Calculated properties

r2SCAN meta-GGA run on SnAg₂Mn in Fm3̄m finished: density of states within about 0.2 eV of the Fermi level = 0.251 states/eV per atom, mean Fermi velocity = 8.844 10⁵ m/s, spin polarisation near the Fermi level = -22.86 %, elastic constant C11 = 76.41 GPa, elastic constant C12 = 90.86 GPa, elastic constant C44 = 43.65 GPa
DFT (PBEsol) run on In2PbC in P63/mmc finished: density of states within about 0.2 eV of the Fermi level = 0.312 states/eV per atom
DFT-LDA run on MgZrAu in P-62m, on the lattice of MgZrPd finished: density of states within about 0.2 eV of the Fermi level = 0.759 states/eV per atom
HSEsol run on AlSnMg₆ in P4/mmm finished: density of states within about 0.2 eV of the Fermi level = 0.348 states/eV per atom
r2SCAN meta-GGA run on ZnHg₂Sb₂ in P3m1, -1% isotropic strain within the (0001) plane finished: density of states within about 0.2 eV of the Fermi level = 0.410 states/eV per atom, energy relative to the unstrained cell = 1.501 meV/atom, mean in-plane stress, positive in tension = -0.837 GPa
DFT-LDA run on ZnIr₂V in P4/mmm finished: density of states within about 0.2 eV of the Fermi level = 0.744 states/eV per atom, mean Fermi velocity = 5.057 10⁵ m/s
DFT (PBEsol) run on Ni₂Co₂Fe₃Mn in Amm2, at 10 GPa finished: density of states within about 0.2 eV of the Fermi level = 1.110 states/eV per atom, spin polarisation near the Fermi level = 14.12 %, largest spin moment on one atom = 2.188 μB
DFT (PBEsol) run on rutile-type tungsten dioxide finished: density of states within about 0.2 eV of the Fermi level = 0.266 states/eV per atom, shear modulus (Hill average) = 157.0 GPa, Young's modulus (Hill average) = 403.7 GPa, elastic constant C11 = 456.5 GPa, elastic constant C12 = 348.5 GPa, elastic constant C13 = 170.6 GPa